orthorhombic ZrCuZn2 [Cmcm] by r2SCAN meta-GGA -> atomic volume 15.4 Å³/atom
tetragonal ErRu2Si2 [I4/mmm] by r2SCAN meta-GGA -> density of states at the Fermi energy 0.42 per eV per atom
MnIrBr6 [P-31m] by r²SCAN+U+rVV10 -> closest Ir–Br contact distance 2.49 Å, closest Mn–Br contact distance 2.62 Å
monoclinic Ag3(AsF6)Cl2 [C2/m] by r2SCAN meta-GGA -> arsenic electric field gradient (V_zz) -1.20 ×10²¹ V/m², asymmetry parameter η of the As EFG tensor 0.59, magnitude of C_Q(As) 9.04 MHz, highest As NQR frequency 4.77 MHz, chlorine electric field gradient (V_zz) 7.84 ×10²¹ V/m², asymmetry parameter η of the Cl EFG tensor 0.55
Sc2Ir4GaSi3 [P-4m2] by r2SCAN meta-GGA -> real permittivity ε′ at 633 nm -0.30, imaginary permittivity ε″ at 633 nm 16
Na2Nb2Se3S [P3m1] by r2SCAN meta-GGA -> energy separation between the two highest valence bands 0.53 eV
orthorhombic CaPtZnGa2 [Imm2] by r2SCAN meta-GGA -> closest Pt–Ga contact distance 2.45 Å, closest Pt–Zn contact distance 2.56 Å, closest Ca–Pt contact distance 3.20 Å
rhombohedral SrZrSb2 [R-3m] by r²SCAN+rVV10 -> atomic volume 30.0 Å³/atom
triclinic Li2MgFeF6 [P1] by r²SCAN+U -> convex hull distance ΔE_hull 24 meV per atom, volumetric mass density 3.36 g/cm^3
Sr2Cu3InGa4 [P-4m2] by r2SCAN meta-GGA -> wavelength of the reflectance dip 410 nm, reflectance at the dip minimum 43 %
rhombohedral Pr2Rh3Ge [R-3m] by r2SCAN meta-GGA -> Pr 5d contribution to N(E_F) in states per eV per Pr atom 0.47, Rh 4d contribution to N(E_F) in states per eV per Rh atom 0.40, Ge 4s contribution to N(E_F) in states per eV per Ge atom 0.046, Ge 4p contribution to N(E_F) in states per eV per Ge atom 0.39
triclinic C5H6Br2S5 [P-1] by r²SCAN+rVV10 shifted to the HSE06 gap -> n(589 nm) at 3° from the a axis 1.77, refractive index approximately perpendicular to (001) at a wavelength of 589 nm 2.49, RI at 589 nm (vibration direction 9° from b) 2.78